DFT results

Within r2SCAN meta-GGA, Ba2Ru2AsP (Imma) is found to have a polycrystalline transverse sound velocity of 1.837 km/s and a θ_D^el of 199.6 K.
Fe₅Co₃Pd₂ (P4/mmm) was studied in GGA-PBEsol, where its polycrystalline transverse sound velocity equals 3.023 km/s and its θ_D^el equals 440.8 K.
Ca₃HfZr₂N₆ (C2/m) was studied in GGA-PBEsol, where its polycrystalline transverse sound velocity equals 4.716 km/s and its θ_D^el equals 660.4 K.
Within PET-OMat-S (machine-learned potential), ordered Mg₂Si₀.₂₅Ge₀.₇₅ (Pm3̄m) is found to have a polycrystalline transverse sound velocity of 3.799 km/s and a θ_D^el of 447.3 K.
LiBi3O4At2 (Amm2) was studied in GGA-PBEsol, where its polycrystalline transverse sound velocity equals 1.673 km/s and its θ_D^el equals 200.2 K.
PdFe₂Cu₂Ni₂ (P1̄) was studied in MACE-MPA-0 (machine-learned potential), where its polycrystalline transverse sound velocity equals 2.626 km/s and its θ_D^el equals 379.5 K.
Rb₂O₄ICl (C2/m) was studied in MACE-MPA-0 (machine-learned potential), where its polycrystalline transverse sound velocity equals 1.563 km/s and its θ_D^el equals 183.0 K.
Within MACE-MPA-0 (machine-learned potential), ordered Hf₀.₇₅Ti₀.₂₅S₂ (R3̄m) is found to have a polycrystalline transverse sound velocity of 2.397 km/s and a θ_D^el of 280.5 K.
Within GGA-PBEsol, Mg₂NiPdO₆ (R3) is found to have a polycrystalline transverse sound velocity of 3.950 km/s and a θ_D^el of 611.9 K.
Within r2SCAN meta-GGA, Y₄BSeS₂ (Cmmm) is found to have a polycrystalline transverse sound velocity of 3.554 km/s and a θ_D^el of 420.1 K.
Within GGA-PBEsol, Hf₂PtPb (P4/mmm) is found to have a polycrystalline transverse sound velocity of 1.474 km/s and a θ_D^el of 184.2 K.
Cd₂Zn₂Hg₂S₅Te (P1) was studied in Stillinger-Weber (force field), where its polycrystalline transverse sound velocity equals 2.278 km/s and its θ_D^el equals 260.7 K.
Within PET-OMat-S (machine-learned potential), Zr3TiTa4Ge4 (Amm2) is found to have a polycrystalline transverse sound velocity of 2.408 km/s and a θ_D^el of 304.2 K.
Hf₈InGaC₄Te₂ (Imm2) was studied in MACE-MPA-0 (machine-learned potential), where its polycrystalline transverse sound velocity equals 2.738 km/s and its θ_D^el equals 350.4 K.
Within MACE-MPA-0 (machine-learned potential), BaSbAsP (C2) is found to have a polycrystalline transverse sound velocity of 1.714 km/s and a θ_D^el of 183.8 K.
ZnCd3Hg2S6 (P1) was studied in Stillinger-Weber (force field), where its polycrystalline transverse sound velocity equals 2.353 km/s and its θ_D^el equals 270.8 K.